Calculated properties

[r²SCAN with spin–orbit coupling] strontium amide [I4_1/amd, #141], hole-type charge carriers: Seebeck coefficient at 600 K and a carrier concentration of 1e+18 cm⁻³ = 792 uV/K, Seebeck coefficient at 600 K and a carrier concentration of 1e+19 cm⁻³ = 594 uV/K, Seebeck coefficient at 600 K and a carrier concentration of 1e+20 cm⁻³ = 396 uV/K, Seebeck coefficient at 600 K and a carrier concentration of 1e+21 cm⁻³ = 200 uV/K